First-principles data

trigonal CaMg2Sb2O8 (P-3) by r²SCAN+rVV10 (remark: doubtful) => m_h* (harmonic average over directions) 5.399 m_e
monoclinic Al4GeO8 (C2/m) by optB88-vdW => m_h* (harmonic average over directions) 4.523 m_e
triclinic AgPbAsO4 (P-1) by r2SCAN => m_h* (harmonic average over directions) 2.371 m_e
monoclinic MgBe3O4 (Cm) by r2SCAN (remark: doubtful) => m_h* (harmonic average over directions) 1.718 m_e
tetragonal Tl2ZnGeS4 (I-42m) by r2SCAN => m_h* (harmonic average over directions) 0.787 m_e
tetragonal MgGa2Te4 (I-4) by WC => m_h* (harmonic average over directions) 0.257 m_e
rhombohedral RbOsF6 (R-3m) by PBEsol (remark: doubtful) => m_h* (harmonic average over directions) 7.300 m_e
Na2LiWO3F3 (R3) by r2SCAN (remark: doubtful) => m_h* (harmonic average over directions) 5.612 m_e
cubic Rb2Pt (Fm-3m) by TASK (remark: doubtful) => m_h* (harmonic average over directions) 8.457 m_e
monoclinic SrZrAs2O8 (C2/m) by r2SCAN (remark: doubtful) => m_h* (harmonic average over directions) 4.589 m_e
Rb2Na2TiTe4 (C222) by PBEsol => m_h* (harmonic average over directions) 0.799 m_e, highest phonon frequency at q = 0 for the cell used in the calculation 284.6 cm⁻¹
CaZn2Ga2N4 (Cm) by PBEsol => m_h* (harmonic average over directions) 0.420 m_e, modulus of rigidity (Hill average) 53.44 GPa, Hill-averaged Young's modulus 141.6 GPa, Poisson's ratio (Hill) 0.325, polycrystalline longitudinal elastic wave velocity v_l 6.079 km/s
rhombohedral MgCdHg3Se5 (R3m) by TASK => m_h* (harmonic average over directions) 0.179 m_e
rhombohedral NaLi2P (R3m) by LDA (remark: doubtful) => m_h* (harmonic average over directions) 0.367 m_e
hexagonal ScInS2 (P6_3/mmc) by r2SCAN => m_h* (harmonic average over directions) 0.298 m_e
orthorhombic K2MgBrClI2 (Immm) by r2SCAN => m_h* (harmonic average over directions) 1.179 m_e, highest phonon frequency at q = 0 for the cell used in the calculation 271.5 cm⁻¹
monoclinic Cd2SnO4 (C2/m) by r²SCAN+D3(BJ)-ATM => m_h* (harmonic average over directions) 1.609 m_e, energy relative to the Pbam phase 90.99 meV/atom
rhombohedral Mg4ZnSe5 (R3m) by r²SCAN+D4 => m_h* (harmonic average over directions) 0.531 m_e
orthorhombic SnGeSi2O8 (Cmm2) by PBEsol => m_h* (harmonic average over directions) 1.366 m_e, modulus of rigidity (Hill average) 146.4 GPa, Hill-averaged Young's modulus 366.5 GPa, Poisson's ratio (Hill) 0.252, polycrystalline longitudinal elastic wave velocity v_l 8.869 km/s
trigonal SnPt2S4Se2 (P3m1) by rVV10 (remark: doubtful: the gap is so narrow that the bands may be inverted) => m_h* (harmonic average over directions) 0.788 m_e
trigonal Tl2AgRhH6 (P-3m1) by r2SCAN (remark: doubtful) => m_h* (harmonic average over directions) 0.900 m_e
trigonal NaGeAs (P3m1) by r2SCAN => m_h* (harmonic average over directions) 0.387 m_e
HfZr3N4Se2 (Cm) by PBEsol => m_h* (harmonic average over directions) 0.396 m_e, modulus of rigidity (Hill average) 83.61 GPa, Hill-averaged Young's modulus 214.1 GPa, highest phonon frequency at q = 0 for the cell used in the calculation 666.6 cm⁻¹, mixing energy relative to Hf2N2Se and Zr2N2Se in the P-3m1 structure 0.192 meV/atom, Poisson's ratio (Hill) 0.280
trigonal Ca2MgTe3 (P-3m1) by LDA => m_h* (harmonic average over directions) 0.315 m_e
orthorhombic Cs2PdTe2 (Immm) by r2SCAN => m_h* (harmonic average over directions) 0.790 m_e
tetragonal SnGe2SiO8 (P-4) by HISS (remark: doubtful) => m_h* (harmonic average over directions) 2.356 m_e
cubic Ba2LuAsO6 (Fm-3m) by r²SCAN-L (remark: doubtful) => m_h* (harmonic average over directions) 1.691 m_e
monoclinic Bi4O2S2TeSe (Cm) by r²SCAN+D3(BJ) => m_h* (harmonic average over directions) 0.599 m_e
monoclinic ScIn2S4Br (C2/m) by PBEsol (remark: doubtful: the gap is so narrow that the bands may be inverted) => m_h* (harmonic average over directions) 0.562 m_e
rhombohedral MgAsO3 (R-3) by r²SCAN+D4 => m_h* (harmonic average over directions) 2.065 m_e
monoclinic HfZr2SSe5 (Cm) by rev-vdW-DF2 => m_h* (harmonic average over directions) 0.500 m_e, highest phonon frequency at q = 0 for the cell used in the calculation 292.6 cm⁻¹
orthorhombic CdBe4S2Se3 (Imm2) by HSE06 (remark: doubtful) => m_h* (harmonic average over directions) 0.557 m_e